Simulation summary

When LiAg₄ (#139) is calculated with r2SCAN, the bulk modulus is 67 GPa. We ran r2SCAN on La₂BeO₄ (#62) and found that its average volume per atom is 15.3 A^3/atom. We ran Boltzmann equation in r²SCAN, with Li's mass set to 1 on LiVMo₂Se₆ (#193) (temperature: 300, mass of: Li, mass: 1.0) and found that its average lattice thermal conductivity at 300 K (BTE, r2SCAN) with the atomic mass of one element changed is 24.28 W/m·K, its phonon thermal conductivity κ_ph in the highest-κ direction at 300 K, from the Boltzmann equation with r2SCAN and a modified mass for one element is 35.28 W/m·K, its lowest directional κ_L at 300 K (r2SCAN, phonon BTE, mass of one element altered) is 2.28 W/m·K, its κ_lat anisotropy ratio (max/min) at 300 K from the r2SCAN phonon BTE with mass substitution on a single element is 15.45, its mean phonon thermal conductivity of the isotopically pure crystal at 300 K from the Boltzmann transport equation in r2SCAN, with the mass of one element altered is 25.58 W/m·K and its mean relative phonon linewidth at 300 K (BTE, r2SCAN, one element's mass changed) is 1.10 %. When calcium manganese oxide (#148) is calculated with r²SCAN+U, the shear modulus μ is 66 GPa and the tensile modulus is 173 GPa. When lithium metaborate (#122) (temperature: 300, grain: 20) is calculated with HSE06, the κ_L along c at 300 K (HSE06, phonon BTE) is 38.21 W/m·K. We ran r2SCAN on Sc₃Zn₂AlB₁₂ (#191) and found that its mass per unit volume is 4.15 g cm⁻³, its energy above the convex hull of competing phases is 169 meV/atom, its cohesive energy per atom is 5.50 eV/atom and its DOS at the Fermi level is 0.17 per eV per atom. We ran an independent-particle absorption spectrum (r²SCAN, shifted to HSE06's gap) on Ga5As5H5I2BrCl2 (Pmn21) and found that its calculated energy of the absorption threshold above the fundamental gap is 0.29 eV, its optical birefringence at 589 nm is 0.323 and its refractive index at 589 nm is 2.48. When PaFeC₂ (#129) is calculated with r2SCAN, the bulk modulus is 220 GPa. We ran r²SCAN0 on lanthanum(III) tungstate (#21) and found that its average volume per atom is 20.8 A^3/atom. We ran r²SCAN+U on chromium(III) vanadate (#74) and found that its ΔE_f is -2.33 eV/atom. We ran r2SCAN on the (011̄2) facet of Ba₃Gd₄O₉ (#155) and found that its surface energy γ is 0.87 J/m2. When B5CN4 (I-4m2) is calculated with r2SCAN, the average volume per atom is 6.0 A^3/atom. When Sr3LaGe4O12 (Im-3m) is calculated with r²SCAN+rVV10, the mass per unit volume is 6.44 g cm⁻³, the energy above the convex hull of competing phases is 73 meV/atom, the cohesive energy per atom is 5.60 eV/atom and the DOS at the Fermi level is 0.04 per eV per atom. When the (101) surface of IrSiP (Pmn21) is calculated with r2SCAN, the surface energy γ is 1.55 J/m2. We ran r2SCAN on Ti₃Be₇Si₂ (#160) and found that its average volume per atom is 10.8 A^3/atom. We ran r²SCAN+rVV10 on KAl₂GeAs (#156) (temperature: 300) and found that its c-axis lattice thermal conductivity at 300 K from the Boltzmann transport equation with r2SCAN is 2.64 W/m·K. When Cs₂SmReN₄ (#31) is calculated with r2SCAN, the optical dielectric constant calculated with r2SCAN is 5.06. We ran HSE06 on CuB₆Se₂ (#41) and found that its calculated min. direct gap is 1.73 eV. When K₂BC₃F (#25) is calculated with GW (G₀W₀@r²SCAN), the calculated energy band gap is 1.42 eV. When the (211) surface of Sc2O (Pn-3m) is calculated with r²SCAN+rVV10, the surface energy γ is 1.17 J/m2. We ran Boltzmann equation in PET-MAD, on a structure that the potential relaxed and DFT didn't on K₂BiSc₅Te₁₀ (#12) (temperature: 300) and found that its κ_C/(κ_P + κ_C) at 300 K (phonon BTE, ML potential) is 15.13 %, its fractional four-phonon scattering rate Γ_4/Γ_tot of heat-carrying phonons at 300 K from the Boltzmann transport equation (BTE) using an ML interatomic potential is 11.7 %, its phonon MFP at 50% of cumulative κ_L at 300 K from the Boltzmann transport equation with an MLIP is 14.4 nm, its BTE-calculated a-axis lattice thermal conductivity κ_L at T = 300 K using a machine learning potential (MLP) is 0.51 W/m·K, its phononic thermal conductivity κ_ph parallel to the crystallographic b axis at 300 K from the BTE with a machine learning potential (MLP) is 1.66 W/m·K and its lattice thermal conductivity along the c axis at 300 K (BTE, MLIP) is 0.90 W/m·K. We ran Boltzmann equation in PET-MAD, on a structure that the potential relaxed and DFT didn't on Cs2Cd3Te4 (Ibam) (temperature: 300) and found that its average κ_L at 300 K (MLIP, BTE) is 0.42 W/m·K, its lattice thermal conductivity along the most conductive direction at 300 K from the Boltzmann transport equation with a machine-learned potential is 0.46 W/m·K, its lattice contribution to the thermal conductivity at 300 K, minimized over direction (Boltzmann equation, ML interatomic potential) is 0.33 W/m·K, its ratio of maximum to minimum directional lattice thermal conductivity at 300 K from the Boltzmann transport equation with a machine learning interatomic potential is 1.39, its Tr(κ_L)/3 of the isotope-pure crystal at 300 K from the phonon Boltzmann equation with an ML interatomic potential is 0.42 W/m·K and its phonon ⟨Γ/ω⟩ at 300 K (MLIP, BTE) is 4.54 %. We ran r2SCAN on gallium orthovanadate (#2) (remark: without LO-TO splitting) and found that its highest-frequency Γ mode without LO–TO splitting is 853 cm-1. We ran r2SCAN on the (010) facet of BaGa₂Si₄ (#36) and found that its surface energy γ is 0.96 J/m2.